Computed values

r2SCAN run on a-InGaZnO4, O atom (bonded to 1 In, 1 Ga and 1 Zn; 2.88 Å from the defect) at an O vacancy holding one H (charge +1; as H on metal; the missing O was bonded to 2 In, 1 Ga and 1 Zn; nearest metals Ga at 2.0 Å, In at 2.3 Å, Zn at 2.3 Å, In at 2.4 Å and Zn at 3.3 Å) (remark: not checked against measurements; a learned potential made the glass; without the cell's charged background, about 0.2 eV higher per unit of positive charge; with the core hole its sign may differ) finished: initial-state O 1s binding energy relative to the average for oxygen in the defect-free film = -0.42 eV, initial-state oxygen 1s core-electron binding energy minus that of the same atom without the defect = 0.25 eV